DFT results

Task: estimate the rev-vdW-DF2 result for a cluster of 2 Bi atoms on the bare (0001) surface of α-Al2O3 (most stable configuration found, no reaction with the surface) (remark: the same calculation in r2SCAN+rVV10 missed its lab check; the flat form isn't level).
Answer: energy per atom to break the cluster up completely into isolated adatoms on the surface 0.98 eV, reaction energy for cluster(N) → cluster(N−1) + isolated adatom, all adsorbed 1.97 eV and Eb = (E_slab + n E_atom − E_cluster/slab)/n 2.09 eV

Task: estimate the r2SCAN+rVV10 result for a 4-atom Ta cluster on bare WC(0001), ending in W (lowest form found, unreacted with the surface) (remark: this method missed its lab check).
Answer: energy per atom to break the cluster up completely into isolated adatoms on the surface 0.66 eV, reaction energy for cluster(N) → cluster(N−1) + isolated adatom, all adsorbed 1.00 eV, energy per metal atom referenced to the bulk phase of the metal 0.99 eV, Eb = (E_slab + n E_atom − E_cluster/slab)/n 7.31 eV and reaction energy for dissociation into adsorbed fragments of 2 and 2 atoms 1.58 eV